Computed values

ordered Cd0.25Hg0.75Se0.5Te0.5 (Cmm2, #35)
functional: PET-OMAD-S (machine-learned potential)
formation energy per atom: -0.23 eV/atom

ordered Cd0.25Zn0.75S0.5Se0.5 (Amm2, #38)
functional: MGGAC
electron effective mass: 0.19 m₀

CdMg2S2Se (Imm2, #44)
functional: r²SCAN
volume per atom: 24.6 A^3/atom

GaAl4Sb5 (I-4m2)
functional: HSE
calculated energy gap: 1.49 eV
experiment: Al0.8Ga0.2Sb (alloy, F-43m): band gap 1.49 eV (300 K, cast ingot, p-type 8.6e17 to 2.8e18 cm-3, optical)

AlInSbBi (Pmm2), -2.4% biaxial strain in the (010) plane
functional: PBE0
remark: doubtful: the run may have ended in a false, metastable or unconverged electronic or spin state
calculated energy gap: 0.34 eV

WTiN (P2/m, #10)
functional: r²SCAN
formation energy per atom: -0.77 eV/atom

MgRh5 (P-62m), -1% biaxial strain in the (0001) plane
functional: GGA-PBEsol
min. optical phonon freq. at Γ (imag. as negative): 132.6 cm^-1

InAl2BN4 (P-42m, #111), +3% biaxial strain in the (001) plane
functional: GGA-PBEsol
calculated energy gap: 1.65 eV

NaLiHfF6 (P312, #149)
functional: PET-MAD-S 1.6 (machine-learned potential)
bulk modulus B0: 55 GPa

Ta3ZrC4 (P-6m2, #187)
functional: GGA-PBEsol
bulk modulus B0: 308 GPa

cadmium indium sulfide (I-42m, #121), +3% shear strain between [001] and [100]
functional: r²SCAN
static k value: 9.0
experiment: unstrained CdIn2S4 (Fd-3m): static permittivity 17

TiTa3N4 (P-6m2, #187)
functional: HSE
calculated energy gap: 0.00 eV

Na3HF2 (Immm, #71), -0.8% uniaxial strain along [001]
functional: r²SCAN
maximum distance from H to its first-shell neighbors: 2.346 Å
mean strain normal to the load axis: 0.171 %

PbZn5S4Te2 (Cm, #8)
functional: HSE
formation energy per atom: -0.68 eV/atom

Ir2CuAgAl4 (C222, #21)
functional: GGA-PBEsol
min. optical phonon freq. at Γ (imag. as negative): 83.81 cm^-1

CaAuHg3 (I4mm, #107), on the lattice of CaAuZn3
functional: GGA-PBEsol
remark: without LO-TO splitting
highest phonon wavenumber at q = 0 (without LO–TO splitting): 268 cm^-1